Within r2SCAN+rVV10, a surface Zn atom (bonded to 2 O and 2 F, and to Cl of the adsorbate; 2.6 Å below the adsorbate-free surface's top heavy atom) beside intact adsorbed MoO2Cl2 on wurtzite ZnO(10-10) fluorinated to 11.9 F/nm² (adsorbed at a surface density of 0.75 × 10¹⁴ per cm²) (remark: the surface is metastable, as it has a lower form; partly dissociated, with a bond stretched by over 18%; at best metastable, as a reacted form is lower; a bond of the surface opens) is found to have a min. Zn-O bond distance of 1.93 Å, a length of the longest zinc–oxygen bond of 1.98 Å, a min. Zn-F bond distance of 2.00 Å, a length of the longest zinc–fluorine bond of 2.05 Å and a r(Zn_surf–Cl_ads) of 2.55 Å.